Computed values

We ran r2SCAN on Al$_{7}$NP$_{6}$ in I$\bar{4}$m2 and found that its hole mass (harmonic mean over directions) is 0.397 m_e.

We ran r2SCAN on potassium thallium zinc fluoride (KTlZn$_{2}$F$_{6}$) in Fm$\bar{3}$m (remark: doubtful) and found that its hole mass (harmonic mean over directions) is 1.457 m_e.